Simulation summary

Formula, Symmetry, System, Theory, Result
Li7GdAg2, C2/m, -, DFT-r2SCAN, volume 19.9 Å³ per atom
CdPdCl6, R3, species: Cl2, DFT-r2SCAN, energy to give off Cl2 0.79 eV per molecule; mass that the first step gives off as Cl2 8.2 %